dielectric-dependent range-separated hybrid r2SCAN run on substitutional vanadium (V_W) in free-standing ML 2H-WSe2 at 2% tensile biaxial strain (remark: such values missed their lab check) finished: (0/1−) thermodynamic transition level above the valence band edge = 0.96 eV, (0/1−) thermodynamic transition level below the conduction band edge = 1.33 eV, (0/-1) charge transition level relative to the vacuum level = -4.89 eV
G0W0@r2SCAN + r2SCAN relaxation energies run on zirconium dioxide (Pca2_1), S(O) center, site 4a, local environment Zr: 3, O: 1, mean bond length at the site 2.23 Å (remark: an unsure finite-size correction; the host's gap may be too narrow; not converged with the cell's size; not checked against measurements) finished: (4+/2+) thermodynamic transition level above the valence band edge = 1.30 eV
rev-vdW-DF2 run on adsorbed Pd atom on suspended single-layer penta-PdSe2 (remark: such values missed their lab check) finished: (1+/0) thermodynamic transition level above the valence band edge = -0.26 eV, (1+/0) thermodynamic transition level below the conduction band edge = 1.65 eV, (+1/0) charge transition level relative to the vacuum level = -5.86 eV, (0/1−) thermodynamic transition level above the valence band edge = 1.19 eV, (0/1−) thermodynamic transition level below the conduction band edge = 0.20 eV, (0/-1) charge transition level relative to the vacuum level = -4.41 eV
r2SCAN with HSE06 band edges run on α-Al2O3 (R-3c), interstitial Cr (remark: a lower state may be missing; less sure for a partly filled d or f shell; the host's gap may be too narrow) finished: (2+/1+) thermodynamic transition level above the valence band edge = 5.80 eV, (2+/1+) thermodynamic transition level below the conduction band edge = 2.31 eV, (1+/0) thermodynamic transition level above the valence band edge = 7.03 eV, (1+/0) thermodynamic transition level below the conduction band edge = 1.08 eV
DD-RSH-CAM run on HfZrO4 (P-1), Er on Zr's site, an ordered alloy (remark: a charge may not be stable; this method missed its lab check; 4f levels left out) finished: (1+/1−) thermodynamic transition level above the valence band edge = 1.57 eV, (1+/1−) thermodynamic transition level below the conduction band edge = 4.95 eV
HSE06 run on HfO2 (Pca21), vacancy of O next to interstitial H, in its lowest form at each charge (remark: its two charges lie on unlike sites or axes; not checked against measurements) finished: (1−/3−) thermodynamic transition level above the valence band edge = 5.52 eV, rate of change with pressure of E_T − E_V for the (-1/-3) level = 19 meV/GPa, pressure coefficient of the depth of the (-1/-3) charge transition level below the conduction band edge = -10 meV/GPa
r2SCAN run on O interstitial in an amorphous In-Zn mixed oxide (In:Zn = 2:1 by moles of metal), site hosting a peroxo group at defect charge 0, one O having In neighbors at 2.07 and 2.37 Å, its partner Zn at 2.02 Å and In at 2.26 and 2.28 Å (remark: a learned potential made the glass; not checked against measurements, and a related check on crystals missed; one site in one model; includes a lasting rearrangement of the glass) finished: (0/2−) thermodynamic transition level above the valence band edge = 0.15 eV
HSE06 run on trigonal yttrium oxyfluoride, Mg(Y) center (remark: the carriers may be the host's own; a charge may not be stable; the host's gap may be too narrow; not checked against measurements) finished: (2+/1+) thermodynamic transition level above the valence band edge = 0.90 eV, (2+/1+) thermodynamic transition level below the conduction band edge = 5.73 eV
DD-RSH-CAM + a hydrogenic model with r2SCAN's band mass run on cubic STO, B(i) center (remark: a lower state may be missing; this method missed its lab check) finished: (3+/2+) thermodynamic transition level above the valence band edge = 4.27 eV, (3+/2+) thermodynamic transition level below the conduction band edge = 0.00 eV, (2+/1+) thermodynamic transition level above the valence band edge = 4.27 eV, (2+/1+) thermodynamic transition level below the conduction band edge = 0.00 eV, (1+/0) thermodynamic transition level above the valence band edge = 4.27 eV, (1+/0) thermodynamic transition level below the conduction band edge = 0.00 eV
r2SCAN run on amorphous Nb2O5 with one added Ru atom, average of the lowest-energy sites of the cells (remark: not checked against measurements; a learned potential made the glass; charge or spin leaves the guest in some cells; an electronic state is unsure) finished: (2+/1+) thermodynamic transition level above the valence band edge = 2.38 eV
HSE06 + a hydrogenic model with r2SCAN's band mass run on 4H-silicon carbide, Mg(i) center (remark: a lower state may be missing; the host's gap may be too narrow; this method missed its lab check) finished: (2+/1+) thermodynamic transition level above the valence band edge = 2.95 eV, (2+/1+) thermodynamic transition level below the conduction band edge = 0.19 eV, (1+/0) thermodynamic transition level above the valence band edge = 3.09 eV, (1+/0) thermodynamic transition level below the conduction band edge = 0.05 eV
r2SCAN with HSE06 band edges run on gallium phosphide, As(i) center (remark: a lower state may be missing; a charge may not be stable; an unsure finite-size correction; the guest may have taken a host atom's site) finished: (3+/2+) thermodynamic transition level above the valence band edge = 0.05 eV, (3+/2+) thermodynamic transition level below the conduction band edge = 2.21 eV
dielectric-dependent range-separated hybrid r2SCAN run on germanium atom replacing molybdenum in a free-standing 2H-MoS2 monolayer (remark: such values missed their lab check) finished: (1−/2−) thermodynamic transition level above the valence band edge = 2.34 eV, (1−/2−) thermodynamic transition level below the conduction band edge = 0.41 eV, (-1/-2) charge transition level relative to the vacuum level = -4.32 eV
r2SCAN with HSE06 band edges run on zinc-blende GeSi (F-43m), interstitial Ta (remark: a lower state may be missing; spin-orbit coupling matters here, and is left out; less sure for a partly filled d or f shell; a charge may not be stable) finished: (2+/1+) thermodynamic transition level above the valence band edge = 0.18 eV, (2+/1+) thermodynamic transition level below the conduction band edge = 0.91 eV
HSE06 run on C substituting for Se in free-standing monolayer 1T-PtSe2 (remark: a charge is only barely stable; such values missed their lab check) finished: (0/1−) thermodynamic transition level above the valence band edge = 1.89 eV, (0/1−) thermodynamic transition level below the conduction band edge = 0.09 eV, (0/-1) charge transition level relative to the vacuum level = -4.25 eV
DD-r2SCAN run on beta-Ga2O3 (C2/m), In on Ga's site next to a vacancy of Ga, in its lowest form at each charge (remark: not checked against measurements) finished: (1−/2−) thermodynamic transition level above the valence band edge = 2.95 eV, rate of change with pressure of E_T − E_V for the (-1/-2) level = 13 meV/GPa, pressure coefficient of the depth of the (-1/-2) charge transition level below the conduction band edge = 32 meV/GPa
HSE06 run on zinc atom replacing molybdenum in a free-standing 2H-MoTe2 monolayer (remark: the defect holds the carrier little better than the perfect sheet does; a charge is only barely stable; such values missed their lab check) finished: (1−/2−) thermodynamic transition level above the valence band edge = 1.47 eV, (1−/2−) thermodynamic transition level below the conduction band edge = 0.09 eV, (-1/-2) charge transition level relative to the vacuum level = -3.74 eV
HSE06 run on C (Fd-3m), Hf on C's site (remark: not converged with the cell's size; spin-orbit coupling matters here, and is left out; less sure for a partly filled d or f shell; the host's gap may be too narrow) finished: (0/1−) thermodynamic transition level above the valence band edge = 4.93 eV, (0/1−) thermodynamic transition level below the conduction band edge = 0.37 eV
r2SCAN with HSE06 band edges run on ferroelectric LiTaO3 (R3c), Ru on Ta's site (remark: less sure for a partly filled d or f shell; the host's gap is unsure) finished: (0/1−) thermodynamic transition level above the valence band edge = 3.10 eV, (0/1−) thermodynamic transition level below the conduction band edge = 2.34 eV, (1−/2−) thermodynamic transition level above the valence band edge = 3.63 eV, (1−/2−) thermodynamic transition level below the conduction band edge = 1.81 eV, (2−/3−) thermodynamic transition level above the valence band edge = 4.23 eV, (2−/3−) thermodynamic transition level below the conduction band edge = 1.21 eV
dielectric-dependent range-separated hybrid r2SCAN run on Cl on Zr's site in free-standing monolayer ZrNCl (β) (remark: the same atoms are lower as another defect; an unsure charge correction; such values missed their lab check) finished: (2+/1+) thermodynamic transition level above the valence band edge = 0.87 eV, (2+/1+) thermodynamic transition level below the conduction band edge = 3.01 eV, (+2/+1) charge transition level relative to the vacuum level = -7.10 eV
r2SCAN+rVV10 with spin–orbit coupling run on interstitial Mo inside the layer in free-standing monolayer MoSSe (Janus 2H) (remark: the same atoms are lower as another defect; such values missed their lab check) finished: (2+/1+) thermodynamic transition level above the valence band edge = -0.77 eV, (2+/1+) thermodynamic transition level below the conduction band edge = 2.37 eV, (+2/+1) charge transition level relative to the vacuum level = -6.58 eV, (1+/0) thermodynamic transition level above the valence band edge = 0.12 eV, (1+/0) thermodynamic transition level below the conduction band edge = 1.48 eV, (+1/0) charge transition level relative to the vacuum level = -5.69 eV
r2SCAN run on gallium nitride, Pt(Ga) center, spin magnetic moments of 3 and 2 μB in charge states 0 and -1, respectively (remark: this method missed its lab check) finished: (0/1−) thermodynamic transition level above the valence band edge = 1.91 eV, (0/1−) thermodynamic transition level below the conduction band edge = 0.46 eV
r2SCAN with HSE06 band edges run on GeSi3 (P-4m2), Sr on Ge's site, an ordered alloy (remark: this method missed its lab check) finished: (0/1−) thermodynamic transition level above the valence band edge = 0.58 eV, (0/1−) thermodynamic transition level below the conduction band edge = 0.34 eV
dielectric-dependent range-separated hybrid r2SCAN run on interstitial C inside the layer in free-standing monolayer InSe (remark: the same atoms are lower as another defect; such values missed their lab check) finished: (1+/0) thermodynamic transition level above the valence band edge = 1.32 eV, (1+/0) thermodynamic transition level below the conduction band edge = 1.86 eV, (+1/0) charge transition level relative to the vacuum level = -5.63 eV, (0/1−) thermodynamic transition level above the valence band edge = 2.12 eV, (0/1−) thermodynamic transition level below the conduction band edge = 1.06 eV, (0/-1) charge transition level relative to the vacuum level = -4.82 eV